First-principles data

The (100) surface of ZrVAg (space group P4/nmm) (10.7 Å film) was studied in hybrid DFT (HSE06), where its vacuum work function equals 3.5 eV.

Within DFT (r2SCAN), LaSrSi3 (100) (space group Cmcm) (9.0 Å slab) is found to have a vacuum work function of 3.5 eV.

Within hybrid DFT (HSE06), a (001) slab of ZnSr (approximately 12 Å thick, with Si on the outermost Zn sites) (remark: doubtful: the cells may differ in a second way, such as a distortion that only some of them made, so their differences needn't come from the stated change) is found to have a vacuum work function of 2.3 eV.

Within hybrid DFT (HSE06), SnPd2Sc2 (0001) (space group R-3m) (14.7 Å slab) is found to have a vacuum work function of 3.0 eV.

ordered HfAs0.5P0.5 (11-20) (space group R3m) (10.9 Å slab) was studied in DFT (r2SCAN), where its vacuum work function equals 4.0 eV.

Within DFT (r2SCAN), ZnAg4Sc5 (101) (space group P4/mmm) (9.9 Å slab) is found to have a vacuum work function of 3.5 eV.

SnPd2 (10-10) (space group P-62m) (19.2 Å slab) was studied in BEEF-vdW, where its vacuum work function equals 4.8 eV.

The (001) surface of CaPd4Ge2 (space group P42/mnm) (7.7 Å film) was studied in DFT (r2SCAN), where its vacuum work function equals 4.0 eV.